DFT results

## interstitial O near the interface of monoclinic HfO2(001) on amorphous SiO2, 2.1 Å into the monoclinic HfO2 from interface 1, bonded to 1 O at charge +2, bonded to 1 Hf + 2 Si at charge -2
HSE06 hybrid DFT results
remark: one site in one model; a metastable level; includes a wider rearrangement of the stack; the defect moves or rebonds away from this site; not converged with the cell's size; its depth differs with its charge; this method missed its lab check
transition level above valence band of monoclinic HfO2 (+1/0): 1.19 eV
transition level below conduction band of monoclinic HfO2 (+1/0): 4.50 eV
transition level above valence band of amorphous SiO2 (+1/0): 1.73 eV
transition level below conduction band of amorphous SiO2 (+1/0): 5.74 eV